Computed values

With DFT-HSE06, we obtain for Ni2RhSn in No. 123 a magnetic moment of 0.3 μB/atom.

With DFT-HSE06, we obtain for Ba2Co3S5 in Cmmm (remark: not the ground state; doubtful) a magnetic moment of 0.7 μB/atom.

With OFR2, we obtain for nickel thiogallate in No. 12 (uniaxial [010] strain of -4.5%) a magnetic moment of 0.0 μB/atom.

Calculations on Fe3PdO in Pm-3m (on the lattice of Fe3PdN) with DFT-r2SCAN yield a magnetic moment of 1.7 μB/atom.

With r2SCAN+rVV10, we obtain for GaMoO3 in No. 11 (remark: not the ground state) a magnetic moment of 0.6 μB/atom.

Calculations on IrO4Pd in No. 65 (+1.5% (001) biaxial strain) with MS2 yield a magnetic moment of 0.2 μB/atom.

With DFT-HSE06, we obtain for awaruite (FeNi3) a magnetic moment of 1.5 μB/atom. As measured, FeNi3 (Pm-3m) has a saturation moment per atom of 1.22 μB (single crystal, 300 K, atomically ordered, volume magnetization).

Calculations on copper(II) metasilicate in No. 51 (-0.5% (001) biaxial strain) with PBEsol+SOC (remark: not the ground state) yield a magnetic moment of 0.2 μB/atom.